DFT results

Formula; Space group; System; Theory; Result
InGa2AlO6; Cm, #8; -1% uniaxial strain along [100]; SevenNet-l3i5 (machine-learned potential); "strain energy 0.473 meV per atom; uniaxial stress σ (positive in tension) -1.324 GPa"
germanium(IV) nitride (Ge3N4); I-43d, #220; +1.5% biaxial strain in the (111) plane; PET-OMAD-S (machine-learned potential); "strain energy 6.567 meV per atom; avg. in-plane stress (+ = tension) 6.102 GPa"
CdHgSeTe; P3m1, #156; -3% biaxial strain in the (0001) plane, other dimensions held; PBE+D3(BJ); "strain energy 18.50 meV per atom; avg. in-plane stress (+ = tension) -3.257 GPa"
CdZn3O4; Pm; -3% biaxial strain in the (001) plane; PET-MAD-S 1.6 (machine-learned potential); "strain energy 10.61 meV per atom; avg. in-plane stress (+ = tension) -4.345 GPa"
Zr4TiN5; R-3m, #166; +0.5% biaxial strain in the (0001) plane; PET-OMat-S (machine-learned potential); "strain energy 0.729 meV per atom; avg. in-plane stress (+ = tension) 1.995 GPa"
InGa4As2Sb3; I-4m2; +0.8% biaxial strain in the (001) plane; GGA-PBEsol; "strain energy 0.821 meV per atom; avg. in-plane stress (+ = tension) 0.652 GPa"
GeSi2N4; P2_1/m, #11; +0.8% biaxial strain in the (001) plane; PET-OMAD-S+D3(BJ) (machine-learned potential); "strain energy 1.716 meV per atom; avg. in-plane stress (+ = tension) 3.123 GPa"
YLuAl2O6; P-3m1, #164; +3.6% uniaxial strain along [0001]; MACE-MPA-0+D3(BJ) (machine-learned potential); "strain energy 7.622 meV per atom; uniaxial stress σ (positive in tension) 5.935 GPa"